Tl2LaBr5 (Pnma)
functional: r2SCAN+rVV10
volume: 32.0 Å³ per atom

kesterite Cu2MgSnSe4
functional: r2SCAN
volume: 24.0 Å³ per atom